Q: What does PBEsol give for Co3Si (space group P63/mmc)?
A: The average DOS within approximately ±0.4 eV of the Fermi level is 1.350 states/eV per atom.

Task: estimate the HSE06 result for the neutral point defect H<sub>i</sub> in V<sub>2</sub>TaNb<sub>2</sub>C<sub>5</sub> (space group C2/m, no. 12) (30-atom simulation cell).
Answer: average DOS within approximately ±0.4 eV of the Fermi level 0.302 states/eV per atom

Task: estimate the BEEF-vdW result for In2BiSbS4 (space group P2/m).
Answer: average DOS within approximately ±0.4 eV of the Fermi level 0.167 states/eV per atom

Q: What does rVV10 give for a neutral S vacancy (site 1 of 4) in Nb2WVS8 (space group Pmm2) (24-atom cell)?
A: The average DOS within approximately ±0.4 eV of the Fermi level is 0.566 states/eV per atom.

Q: What does vdW-DF2 give for the point defect Pt<sub>Ag</sub> in TbAgCu<sub>4</sub> (space group F-43m, no. 216) (1/4 substitution)?
A: The average DOS within approximately ±0.4 eV of the Fermi level is 1.123 states/eV per atom, the DOS spin polarization near E<sub>F</sub> is -59.41 %, the net spin magnetic moment per cell is 23.57 Bohr magnetons and the largest local spin magnetic moment μ<sub>spin</sub> is 5.705 Bohr magnetons.

Q: What does LDA give for the point defect Pb<sub>Al</sub> (site 2 of 6) in AgCu<sub>3</sub>Al<sub>6</sub> (space group P3m1, no. 156) (1/18 substitution)?
A: The average DOS within approximately ±0.4 eV of the Fermi level is 0.308 states/eV per atom.

Q: What does LDA give for Hf2Pt2Se3Te5 (space group Cm)?
A: The average DOS within approximately ±0.4 eV of the Fermi level is 0.250 states/eV per atom.

Task: estimate the r2SCAN result for Y<sub>8</sub>Si<sub>3</sub>PTe<sub>4</sub> (space group R-3m, no. 166).
Answer: average DOS within approximately ±0.4 eV of the Fermi level 0.201 states/eV per atom

Q: What does rev-vdW-DF2 give for the point defect Zn<sub>Ge</sub> in Cu<sub>5</sub>Ge (space group R32, no. 155) (1/4 substitution)?
A: The average DOS within approximately ±0.4 eV of the Fermi level is 0.282 states/eV per atom.

Task: estimate the HSE06 result for the neutral point defect Ni<sub>i</sub> in NiBi<sub>2</sub>O<sub>6</sub> (space group Pnnm, no. 58) (36-atom simulation cell).
Answer: average DOS within approximately ±0.4 eV of the Fermi level 0.112 states/eV per atom, DOS spin polarization near E<sub>F</sub> -9.05 %, net spin magnetic moment per cell 5.151 Bohr magnetons and largest local spin magnetic moment μ<sub>spin</sub> 1.744 Bohr magnetons

Task: estimate the PBEsol result for the point defect Sc<sub>Al</sub> (12-fold site) in Fe<sub>5</sub>Al<sub>8</sub> (space group I-43m, no. 217) (1/16 substitution).
Answer: average DOS within approximately ±0.4 eV of the Fermi level 0.618 states/eV per atom, DOS spin polarization near E<sub>F</sub> -46.75 %, net spin magnetic moment per cell 14.42 Bohr magnetons and largest local spin magnetic moment μ<sub>spin</sub> 1.791 Bohr magnetons

Q: What does r²SCAN+SOC give for the point defect Ga<sub>Zn</sub> (site 3 of 3) in Ba<sub>2</sub>PdZn<sub>4</sub>Ge<sub>3</sub> (space group C222, no. 21) (1/12 substitution)?
A: The average DOS within approximately ±0.4 eV of the Fermi level is 0.276 states/eV per atom.

Q: What does PBEsol give for MnCo2Ni2Pt3 (space group Cm)?
A: The average DOS within approximately ±0.4 eV of the Fermi level is 1.139 states/eV per atom, the DOS spin polarization near E<sub>F</sub> is -40.22 %, the largest local spin magnetic moment μ<sub>spin</sub> is 3.393 Bohr magnetons and the energy of mixing ΔE<sub>mix</sub> (reference states: MnCo<sub>2</sub>Ni<sub>5</sub> and MnCo<sub>2</sub>Pt<sub>5</sub>, both in space group Fmm2) is -26.57 meV atom⁻¹.

Q: What does r2SCAN give for the point defect P<sub>Se</sub> (3-fold site) in CuBSe<sub>2</sub> (space group C2/m, no. 12) (1/16 substitution)?
A: The average DOS within approximately ±0.4 eV of the Fermi level is 0.245 states/eV per atom.

Q: What does HSE06 give for the point defect Pb<sub>Al</sub> (next to 8 Al and 4 Cu) in CuAl<sub>7</sub> (space group Cm, no. 8) (1/42 substitution)?
A: The average DOS within approximately ±0.4 eV of the Fermi level is 0.304 states/eV per atom.

Task: estimate the r2SCAN result for the neutral point defect H<sub>i</sub> in CoPd<sub>2</sub>Ni<sub>2</sub> (space group I4/mmm, no. 139) (25-atom simulation cell).
Answer: average DOS within approximately ±0.4 eV of the Fermi level 0.980 states/eV per atom, DOS spin polarization near E<sub>F</sub> -69.93 %, net spin magnetic moment per cell 20.91 Bohr magnetons and largest local spin magnetic moment μ<sub>spin</sub> 2.166 Bohr magnetons

Task: estimate the HSE06 result for BaHfAs<sub>2</sub> (space group C2/m, no. 12).
Answer: average DOS within approximately ±0.4 eV of the Fermi level 0.104 states/eV per atom

Task: estimate the SG4 result for the point defect Hf<sub>Sc</sub> in discandium carbide (space group P-3m1, no. 164) (1/18 substitution).
Answer: average DOS within approximately ±0.4 eV of the Fermi level 0.819 states/eV per atom

Q: What does OFR2 give for HfTiZr<sub>4</sub>N<sub>2</sub> (space group C2/m, no. 12)?
A: The average DOS within approximately ±0.4 eV of the Fermi level is 0.647 states/eV per atom.

Q: What does r2SCAN give for ordered Mo<sub>0.5</sub>W<sub>0.5</sub>Ni<sub>4</sub> (space group P2/m, no. 10)?
A: The average DOS within approximately ±0.4 eV of the Fermi level is 1.121 states/eV per atom, the DOS spin polarization near E<sub>F</sub> is -51.32 %, the arithmetic mean of the Voigt and Reuss shear moduli is 57.04 GPa, the VRH-averaged elastic modulus E is 157.1 GPa, the largest local spin magnetic moment μ<sub>spin</sub> is 0.810 Bohr magnetons and the energy of mixing ΔE<sub>mix</sub> (reference states: MoNi<sub>4</sub> and WNi<sub>4</sub>, both in space group R-3m) is 0.394 meV atom⁻¹.

Q: What does SOGGA give for Ba<sub>8</sub>LaYO<sub>10</sub> (space group P4, no. 75)?
A: The average DOS within approximately ±0.4 eV of the Fermi level is 0.218 states/eV per atom.

Task: estimate the r²SCAN+rVV10 result for the point defect Fe<sub>Pd</sub> in Y<sub>2</sub>PdAu<sub>3</sub>Al<sub>4</sub> (space group P-4m2, no. 115) (1/4 substitution).
Answer: average DOS within approximately ±0.4 eV of the Fermi level 0.459 states/eV per atom, DOS spin polarization near E<sub>F</sub> -3.59 %, net spin magnetic moment per cell 2.449 Bohr magnetons and largest local spin magnetic moment μ<sub>spin</sub> 2.711 Bohr magnetons

Task: estimate the rev-vdW-DF2 result for a neutral Ni-on-Ge antisite in Heusler LiNi2Ge (space group Fm-3m) (32-atom cell).
Answer: average DOS within approximately ±0.4 eV of the Fermi level 0.659 states/eV per atom

Q: What does r2SCAN give for the neutral point defect Va<sub>Ti</sub> (next to 2 C and 4 N) in HfTi<sub>3</sub>C<sub>2</sub>N<sub>2</sub> (space group P4/mmm, no. 123) (32-atom simulation cell)?
A: The average DOS within approximately ±0.4 eV of the Fermi level is 0.237 states/eV per atom.